Computed values

With DFT (r2SCAN), we obtain for CdZn2BiSb (P-3m1) (-1.5% biaxial strain in the (0001) plane, other dimensions held) a ⟨dNN⟩ of 2.788 angstrom, a smallest first-neighbour distance of cadmium of 3.051 angstrom and a distance from Cd to its farthest first-shell neighbor of 3.104 angstrom. With DFT (PBEsol), we obtain for VTe2 (Pnnm) (on the lattice of MnTe2) a ⟨dNN⟩ of 2.523 angstrom and an avg. NN distance at the V site (6 neighbors) of 2.568 angstrom. With DFT (r2SCAN), we obtain for CuAgBiF8 (#8) (uniaxial strain ∥ [100]: -2.25%, transverse dimensions constant) a ⟨dNN⟩ of 1.952 angstrom, a smallest first-neighbour distance of fluorine of 1.846 angstrom and a distance from F to its farthest first-shell neighbor of 2.284 angstrom. With hybrid DFT (HSE06), we obtain for GaSiO3 (#162) ([1-100]–[0001] shear strain: +1.5%) a ⟨dNN⟩ of 1.799 angstrom, a smallest first-neighbour distance of silicon of 1.771 angstrom and a distance from Si to its farthest first-shell neighbor of 1.774 angstrom. With DFT (PBEsol), we obtain for ordered Hf1.5Zr2.5Zn (#38) (constrained to the Hf3Ti5Zn2 lattice) a ⟨dNN⟩ of 2.828 angstrom and an avg. NN distance at the Zr site (12 neighbors) of 2.947 angstrom. Calculations on FeZr2Ga2 (#127) (constrained to the FeTi2Ga2 lattice) with DFT (r2SCAN) yield a ⟨dNN⟩ of 2.488 angstrom and an avg. NN distance at the Zr site (6 neighbors) of 2.654 angstrom. Calculations on ordered SrS0.25Se0.75 (#65) (constrained to the Ba4SSe3 lattice) with DFT (r2SCAN) yield a ⟨dNN⟩ of 3.278 angstrom and an avg. NN distance at the Sr site (6 neighbors) of 3.295 angstrom. Calculations on Ga2BN2Sb (#156) (constrained to the Al2BN2Sb lattice) with r²SCAN+rVV10 yield a ⟨dNN⟩ of 1.916 angstrom and an average distance from the Ga site to its first coordination shell of 1.930 angstrom. Calculations on B11 TiAu (P4/nmm) (+2% biaxial strain in the (001) plane, other dimensions held) with DFT (r2SCAN) yield a ⟨dNN⟩ of 2.756 angstrom, a smallest first-neighbour distance of titanium of 2.756 angstrom and a distance from Ti to its farthest first-shell neighbor of 3.394 angstrom. Calculations on GeP2O6F2 (#147) (constrained to the SnP2O6F2 lattice) with r²SCAN+D3(BJ) yield a ⟨dNN⟩ of 1.552 angstrom and an avg. NN distance at the Ge site (6 neighbors) of 1.877 angstrom. Calculations on CaPbTeO6 (P312) (on the lattice of SrPbTeO6) with DFT (r2SCAN) yield a ⟨dNN⟩ of 2.042 angstrom and an avg. NN distance at the Ca site (6 neighbors) of 2.523 angstrom. Calculations on W2CoAl3 (R-3m) (+3% biaxial strain in the (0001) plane, other dimensions held) with DFT (r2SCAN) yield a ⟨dNN⟩ of 2.491 angstrom, a smallest first-neighbour distance of tungsten of 2.671 angstrom and a distance from W to its farthest first-shell neighbor of 3.162 angstrom. With DFT (r2SCAN), we obtain for PbSnO3 (R-3) (on the lattice of CaSnO3) a ⟨dNN⟩ of 2.103 angstrom and an avg. NN distance at the Pb site (6 neighbors) of 2.473 angstrom. Calculations on Ru5RhPt2 (#156) (uniaxial strain ∥ [11-20]: +2.25%, transverse dimensions constant) with DFT (r2SCAN) yield a ⟨dNN⟩ of 2.643 angstrom, a smallest first-neighbour distance of rhodium of 2.689 angstrom and a distance from Rh to its farthest first-shell neighbor of 2.785 angstrom. With hybrid DFT (HSE06), we obtain for Pb4SnSe2Te3 (#166) (+2.25% equibiaxial strain in (0001), other strain components zero) a ⟨dNN⟩ of 3.202 angstrom, a smallest first-neighbour distance of tin of 3.111 angstrom and a distance from Sn to its farthest first-shell neighbor of 3.111 angstrom. Calculations on Au3AsSe3 (R3c) (on the lattice of Ag3AsSe3) with DFT (r2SCAN) yield a ⟨dNN⟩ of 2.437 angstrom and an avg. NN distance at the Au site (3 neighbors) of 2.765 angstrom. Calculations on ordered Mg0.2Hg0.8S0.4Se0.6 (#160) (constrained to the MgCd4S2Se3 lattice) with DFT (r2SCAN) yield a ⟨dNN⟩ of 2.572 angstrom and an avg. NN distance at the Hg site (4 neighbors) of 2.618 angstrom. Calculations on Co3CuSn4 (#156) with r²SCAN+rVV10 (remark: doubtful) yield a ⟨dNN⟩ of 2.531 angstrom. With DFT (r2SCAN), we obtain for WIr (#65) ([001]–[100] shear strain: +4.5%) a ⟨dNN⟩ of 2.666 angstrom, a smallest first-neighbour distance of iridium of 2.671 angstrom and a distance from Ir to its farthest first-shell neighbor of 2.818 angstrom. Calculations on ordered TlLiSe0.5Te0.5 (#99) (constrained to the K2Li2SeTe lattice) with hybrid DFT (HSE06) yield a ⟨dNN⟩ of 2.940 angstrom and an average distance from the Tl site to its first coordination shell of 3.598 angstrom. With DFT (PBEsol), we obtain for Fe5Co6Pb (#71) (constrained to the Fe5Co6Ga lattice) a ⟨dNN⟩ of 2.354 angstrom and an avg. NN distance at the Pb site (8 neighbors) of 2.527 angstrom. Calculations on Ti3S3SeTe2 (#8) (constrained to the Mo3S3SeTe2 lattice) with r²SCAN+D3(BJ) yield a ⟨dNN⟩ of 2.469 angstrom and an avg. NN distance at the Ti site (6 neighbors) of 2.537 angstrom. With DFT (r2SCAN), we obtain for ordered In0.25Ga0.75Sb0.5As0.5 (#156) (uniaxial strain ∥ [1-100]: +3.6%, transverse dimensions constant) a ⟨dNN⟩ of 2.593 angstrom, a smallest first-neighbour distance of antimony of 2.645 angstrom and a distance from Sb to its farthest first-shell neighbor of 2.758 angstrom. Calculations on Rb2AgBiF6 (Fm-3m) (on the lattice of Rb2AgYF6) with hybrid DFT (HSE06) yield a ⟨dNN⟩ of 2.445 angstrom and an avg. NN distance at the Bi site (6 neighbors) of 2.226 angstrom.